Calculated properties

Compound; Space group; Method; Result
Mg8Au; I4/mmm; DFT-r2SCAN; "interband ε2 (0.5 eV) 110; interband ε2 (0.75 eV) 76; interband ε2 (1 eV) 50; interband ε2 (1.25 eV) 41; interband ε2 (1.5 eV) 39; interband ε2 (2 eV) 14"
A15 V3Ge; Pm-3n; DFT-r2SCAN; "interband ε2 (0.5 eV) 68; interband ε2 (0.75 eV) 40; interband ε2 (1 eV) 37; interband ε2 (1.25 eV) 46; interband ε2 (1.5 eV) 38; interband ε2 (2 eV) 32"
MgAg2Au8; C2/m; DFT-r2SCAN; "interband ε2 (0.5 eV) 114; interband ε2 (0.75 eV) 67; interband ε2 (1 eV) 31; interband ε2 (1.25 eV) 14; interband ε2 (1.5 eV) 7.7; interband ε2 (2 eV) 3.5"
Sc2Ir4GaAl; P4/mmm; DFT-r2SCAN; "interband ε2 (0.5 eV) 38; interband ε2 (0.75 eV) 31; interband ε2 (1 eV) 36; interband ε2 (1.25 eV) 36; interband ε2 (1.5 eV) 34; interband ε2 (2 eV) 30"
La2NiGe2; C2/m; DFT-r2SCAN; "interband ε2 (3 eV) 14; interband ε2 (5 eV) 8.9"
BaAgAuGa2; Imm2; DFT-r2SCAN; "interband ε2 (0.5 eV) 23; interband ε2 (0.75 eV) 29; interband ε2 (1 eV) 33; interband ε2 (1.25 eV) 31; interband ε2 (1.5 eV) 30; interband ε2 (2 eV) 21"
Co2Rh4GaAl; P4/mmm; DFT-r2SCAN; "interband ε2 (0.5 eV) 14; interband ε2 (0.75 eV) 19; interband ε2 (1 eV) 27; interband ε2 (1.25 eV) 30; interband ε2 (1.5 eV) 34; interband ε2 (2 eV) 26"
ordered In0.2Ga0.8; Fmmm; DFT-r2SCAN; "interband ε2 (0.5 eV) 153; interband ε2 (0.75 eV) 69; interband ε2 (1 eV) 58; interband ε2 (1.25 eV) 57; interband ε2 (1.5 eV) 45; interband ε2 (2 eV) 19"